DFT results

Co₆O₁₂H₅ [P1] by r²SCAN+U (remark: the magnetic order is undecided) => net spin moment 0.0 μ_B/atom
HfFe7Co16Sn7P [F-43m] by DFT (r2SCAN) => net spin moment 1.4 μ_B/atom
HfScAgO₄ [Pmc2₁] by DFT (r2SCAN) => net spin moment 0.0 μ_B/atom
Al₂₆ZnAs₂₆Te [F4̄3m] by r²SCANh => net spin moment 0.0 μ_B/atom
LaB₂C₂ [P4/mbm] by DFT (r2SCAN) => net spin moment 0.0 μ_B/atom
Pt₆ZrSc [P6₃/mmc] by DFT (r2SCAN) => net spin moment 0.0 μ_B/atom
TiFe₂BiLa₂Ca₂CsO₁₂ [P1̄] by DFT (r2SCAN) (remark: the magnetic order is undecided) => net spin moment 0.2 μ_B/atom
HgSi₂O₄ [F4̄3m] by DFT (r2SCAN) => net spin moment 0.0 μ_B/atom
AcI3 [P-6] by r²SCAN+rVV10 => net spin moment 0.0 μ_B/atom
Hf10Ta2Be4HgSi8Te4 [Cmmm] by r²SCAN+rVV10 => net spin moment 0.0 μ_B/atom
LaTi3Bi4 [Fmmm] by r²SCAN+rVV10 => net spin moment 0.0 μ_B/atom
Ga₃₁AuAs₈P₂₄ [R3m] by r²SCANh => net spin moment 0.0 μ_B/atom
AgBa₂LiTe₂F₂ [P4̄m2] by hybrid DFT (HSE06) => net spin moment 0.0 μ_B/atom
CuZrGe₂ [P4/nmm] by DFT (r2SCAN) => net spin moment 0.0 μ_B/atom
TaTi₆Sc₂N₁₁ [P1̄] by DFT (r2SCAN) => net spin moment 0.0 μ_B/atom
LaSnTaO6 [Pna21] by DFT (r2SCAN) => net spin moment 0.0 μ_B/atom
CsGaO2 [I-42d] by r²SCAN+rVV10 => net spin moment 0.0 μ_B/atom
Ra₃SiO [Pnma] by r²SCAN+rVV10 => net spin moment 0.0 μ_B/atom
AlReMo₂ [Fm3̄m] by DFT (r2SCAN) => net spin moment 0.0 μ_B/atom
CdBiO₂Br [P4mm] by r²SCAN+D4 => net spin moment 0.0 μ_B/atom
In₂MgSiP₄ [Pc] by r²SCAN+rVV10 => net spin moment 0.0 μ_B/atom
Mo₃Zn₂O₈ [P6₃mc] by r²SCAN+U+rVV10 => net spin moment 0.0 μ_B/atom
AgSbSe2 [Pnma] by r²SCAN+D4 => net spin moment 0.0 μ_B/atom
Zn₂Zr₃Mg₂ [I4/mmm] by DFT (r2SCAN) => net spin moment 0.0 μ_B/atom
Sc₇Bi₇Sr₁₆KIO₄₈ [P1̄] by hybrid DFT (HSE06) => net spin moment 0.0 μ_B/atom
YMnFeO4 [P21/c] by DFT (r2SCAN) => net spin moment 0.0 μ_B/atom
Ta₂HfB₂C₂ [P6̄m2] by DFT (r2SCAN) => net spin moment 0.0 μ_B/atom
Pd₅Th [P6/mmm] by DFT (r2SCAN) => net spin moment 0.0 μ_B/atom
Y₂Cs₃I₉ [R3̄c] by DFT (r2SCAN) => net spin moment 0.0 μ_B/atom
AlTa₃C [Cmcm] by DFT (r2SCAN) => net spin moment 0.0 μ_B/atom
Zr₃Th₂Y₄O₁₄Br₂F₂ [P3̄m1] by r²SCAN+rVV10 => net spin moment 0.0 μ_B/atom
SmCa₄AsS₄ [I4/m] by r²SCAN+rVV10 (remark: 4f moments left out) => net spin moment 0.0 μ_B/atom